Simulation summary

1. BeCoNiGe [F-43m], (110) facet, film thickness 7.7 Å: GGA-PBEsol ⟨dNN⟩ 2.297 Å, vertical distance between the film's topmost and bottommost nuclei 6.284 Å, minimum interatomic distance 2.221 Å
2. CoAgAl2 [P4/mmm], (110) facet, film thickness 6.1 Å: GGA-PBE ⟨dNN⟩ 2.550 Å, vertical distance between the film's topmost and bottommost nuclei 4.287 Å, minimum interatomic distance 2.411 Å
3. RuNiSi2 [P2_1], (100) facet, film thickness 9.1 Å: GGA-PBEsol ⟨dNN⟩ 2.333 Å, vertical distance between the film's topmost and bottommost nuclei 8.066 Å, minimum interatomic distance 2.294 Å
4. Zn2HfSnO6 [P2_1/c], (010) facet, film thickness 5.4 Å: GGA-PBEsol ⟨dNN⟩ 1.941 Å, vertical distance between the film's topmost and bottommost nuclei 5.307 Å, minimum interatomic distance 1.869 Å
5. Hg2ZnTe3, (010) film, slab thickness ca. 13 Å, Miller indices {110} in the underlying cubic lattice, S substitution at the outermost Te positions: DFT-LDA ⟨dNN⟩ 2.513 Å, separation of the outermost nuclei along the surface normal 10.40 Å, nearest-neighbor distance between a substituted site and the rest of the film 2.269 Å
6. D022 TiAl3 [I4/mmm], (100) facet, film thickness 5.7 Å: DFT-LDA ⟨dNN⟩ 2.676 Å, vertical distance between the film's topmost and bottommost nuclei 3.848 Å, minimum interatomic distance 2.630 Å
7. PtCuGaAs [P3m1], (11-20) facet, film thickness 5.7 Å: GGA-PBEsol ⟨dNN⟩ 2.429 Å, vertical distance between the film's topmost and bottommost nuclei 3.971 Å, minimum interatomic distance 2.364 Å
8. TiVFe2 [P4/mmm], (110) facet, film thickness 4.1 Å: GGA-PBEsol (remark: doubtful) ⟨dNN⟩ 2.314 Å, minimum interatomic distance 2.270 Å